{"formula": "BiAlSnO6", "sg": "P42nm", "xc": "G0W0 from r2SCAN", "theoretical Eg (G0W0) [eV]": 2.37}
{"formula": "ordered SrSmGa₀.₇₅Al₀.₂₅O₄", "sg": "C2, No. 5", "case": "against: CdTe", "xc": "G0W0 from r2SCAN", "remark": "4f levels left out", "theoretical Eg (G0W0) [eV]": 6.25}
{"formula": "Li₂BiTaO₆", "sg": "Pc, No. 7", "xc": "G0W0 from r2SCAN", "theoretical Eg (G0W0) [eV]": 2.63}
{"formula": "GaN (gallium nitride)", "sg": "P4/nmm, No. 129", "expt.": "GaN (wurtzite, P63mc): band gap = 3.39 eV (298 K)", "xc": "G0W0 from r2SCAN", "theoretical Eg (G0W0) [eV]": 2.24}
{"formula": "ordered InAs₀.₇₅P₀.₂₅", "sg": "Pmm2, No. 25", "xc": "G0W0 from r2SCAN", "theoretical Eg (G0W0) [eV]": 0.57}
{"formula": "BiGa₃O₆F₂", "sg": "Cmmm, No. 65", "xc": "G0W0 from r2SCAN", "theoretical Eg (G0W0) [eV]": 2.45}
{"formula": "Ra2VO2N2H", "sg": "Pnma", "xc": "G0W0 from r2SCAN", "theoretical Eg (G0W0) [eV]": 4.95}
{"formula": "LaAcN₂", "sg": "Cm, No. 8", "case": "atoms: as cut", "xc": "G0W0 from r2SCAN", "theoretical Eg (G0W0) [eV]": 1.48}
{"formula": "LaAcO₂(O₂)", "sg": "C2/m, No. 12", "xc": "G0W0 from r2SCAN", "theoretical Eg (G0W0) [eV]": 5.96}
{"formula": "thortveitite-type In2Ge2O7", "sg": "C2/m", "expt.": "band gap = 4.43 eV", "xc": "G0W0 from r2SCAN", "theoretical Eg (G0W0) [eV]": 4.61}
{"formula": "AlSbO₄ (aluminum antimonate)", "sg": "I4₁md, No. 109", "xc": "G0W0 from r2SCAN", "theoretical Eg (G0W0) [eV]": 4.42}
{"formula": "AlGeAsO₆", "sg": "P4₂nm, No. 102", "xc": "G0W0 from r2SCAN", "theoretical Eg (G0W0) [eV]": 4.86}
{"formula": "Bi2OF4", "sg": "Cmcm", "xc": "G0W0 from r2SCAN", "theoretical Eg (G0W0) [eV]": 4.22}
{"formula": "Ba₃Zn₃(TeO₆)(PO₄)₂", "sg": "P321, No. 150", "xc": "G0W0 from r2SCAN", "theoretical Eg (G0W0) [eV]": 5.96}
{"formula": "Rb2CaSnO4", "sg": "Pbcm", "xc": "G0W0 from r2SCAN", "theoretical Eg (G0W0) [eV]": 5.05}
{"formula": "hexagonal lanthanum oxysulfide", "xc": "G0W0 from r2SCAN", "theoretical Eg (G0W0) [eV]": 4.70}
{"formula": "Na₂(BH₄)Cl", "sg": "P4/nbm, No. 125", "xc": "G0W0 from r2SCAN", "theoretical Eg (G0W0) [eV]": 9.41}
{"formula": "Na2InGaGe4N8", "sg": "Pc", "case": "against: water", "xc": "G0W0 from r2SCAN", "theoretical Eg (G0W0) [eV]": 3.19}
{"formula": "Cs₆ZnAs₂Te", "sg": "R-3m, No. 166", "xc": "G0W0 from r2SCAN", "theoretical Eg (G0W0) [eV]": 2.05}
{"formula": "La₃ZnAlSeS₆", "sg": "P2₁, No. 4", "xc": "G0W0 from r2SCAN", "theoretical Eg (G0W0) [eV]": 3.63}
{"formula": "Ra₂PO₂N₂H", "sg": "Pnma, No. 62", "xc": "G0W0 from r2SCAN", "theoretical Eg (G0W0) [eV]": 5.06}
{"formula": "La₄Nd₂O₉", "sg": "C2/m, No. 12", "xc": "G0W0 from r2SCAN", "remark": "4f levels left out", "theoretical Eg (G0W0) [eV]": 5.79}
{"formula": "BiGaO₃", "sg": "R-3, No. 148", "xc": "G0W0 from r2SCAN", "theoretical Eg (G0W0) [eV]": 4.45}
{"formula": "Ba₄Be₃SiO₆N₂", "sg": "C2, No. 5", "xc": "G0W0 from r2SCAN", "theoretical Eg (G0W0) [eV]": 4.89}
{"formula": "HgCd₂O₂(OH)Cl", "sg": "C2/m, No. 12", "xc": "G0W0 from r2SCAN", "theoretical Eg (G0W0) [eV]": 3.07}
{"formula": "NaB3O5", "sg": "Pna21", "xc": "G0W0 from r2SCAN", "theoretical Eg (G0W0) [eV]": 9.76}
{"formula": "Hg₃Cd₄O₆(OH)Cl", "sg": "P2₁/c, No. 14", "xc": "G0W0 from r2SCAN", "theoretical Eg (G0W0) [eV]": 2.41}
{"formula": "TlTaWMoSe6", "sg": "P-6", "xc": "G0W0 from r2SCAN", "theoretical Eg (G0W0) [eV]": 1.32}
{"formula": "K₄Na₄Tl₃InAl₄F₂₄", "sg": "P-42m, No. 111", "xc": "G0W0 from r2SCAN", "theoretical Eg (G0W0) [eV]": 7.30}
{"formula": "RaBON", "sg": "R3c", "xc": "G0W0 from r2SCAN", "theoretical Eg (G0W0) [eV]": 4.17}
{"formula": "HfTiMoO7", "sg": "P21/m", "xc": "G0W0 from r2SCAN", "theoretical Eg (G0W0) [eV]": 3.91}
{"formula": "Cs₂BeI₄", "sg": "Pnma, No. 62", "xc": "G0W0 from r2SCAN", "theoretical Eg (G0W0) [eV]": 6.32}